Computed values

Q: What does r²SCAN give for an interstitial H atom next to a Si-for-Zr substitution in baddeleyite (ZrO2) (net charge +1 e)?
A: The Bader charge on a single Zr atom at 3.7 Å from the defect centre is 2.66 e, the Bader charge on a single Zr atom at 4.0 Å from the defect centre is 2.66 e and the Bader charge on a single O atom at 4.0 Å from the defect centre is -1.36 e.